Calculated properties

Within r2SCAN, Au3BiSb [P-1] is found to have a ⟨V_Bader⟩(Au) of 22.3 Å3, a ⟨V_Bader⟩(Bi) of 23.7 Å3 and a ⟨V_Bader⟩(Sb) of 22.6 Å3.

Within r2SCAN, B2Co5SiZn2 [P4/mbm] is found to have a real part of the relative permittivity at 633 nm of -1.6 and an ε2 at 633 nm of 17.

Within r2SCAN, AgCa3Cu8 [R3m] is found to have a shear modulus G of 25.5 GPa, a Young's modulus of 69.2 GPa, a Poisson's ratio ν of 0.36, a crystallographic density Dx of 6.37 g/cm3, a bulk modulus of 81.9 GPa and a universal anisotropic index of 0.04.

Within r2SCAN+rVV10, BiSe6Zr2 [C2/m] is found to have an interband part of Im ε(ω) at a photon energy of 3 eV of 9.8 and an interband part of Im ε(ω) at a photon energy of 5 eV of 12.